DFT results

monoclinic Cu2In2S3Se in No. 5 | DFT-PBE (remark: doubtful: it includes the strain energy of another functional's geometry) | ΔE_f -0.5 eV atom⁻¹